First-principles data

compound  space group  method  mean intraband plasma frequency [eV]
tetragonal Ga2SiAs  P-4m2  r2SCAN, from the Fermi surface  4.53
CuTe3  Im-3m  r2SCAN+rVV10, from the Fermi surface  6.81
HgGeTe  P3m1  r2SCAN+rVV10, from the Fermi surface  3.64
orthorhombic CuBi  Pmma  r2SCAN+rVV10, from the Fermi surface  4.85
ScTaC2  R-3m  r2SCAN, from the Fermi surface  3.76
orthorhombic NbNiH3  Cmcm  r2SCAN, from the Fermi surface  3.20
Ta9MnFe10Sb10  P-4m2  r2SCAN, from the Fermi surface  0.51
orthorhombic HfGeSi  Cmcm  r2SCAN+rVV10, from the Fermi surface  3.46
hexagonal Ti5Sb3  P63/mcm  r2SCAN, from the Fermi surface  2.13
orthorhombic TiWO4  Cmcm  r2SCAN+rVV10, from the Fermi surface  2.11
Ta2VB2  P4/mbm  r2SCAN, from the Fermi surface  4.26
hexagonal ScReC2  P63/mmc  r2SCAN, from the Fermi surface  1.95
monoclinic PbBi3  C2/m  r2SCAN+rVV10, from the Fermi surface  2.20
orthorhombic TaMo  Cmmm  r2SCAN, from the Fermi surface  6.63
hexagonal HfBeGe  P63/mmc  r2SCAN+rVV10, from the Fermi surface  2.69
rhombohedral AgZn2Al  R-3m  r2SCAN, from the Fermi surface  8.20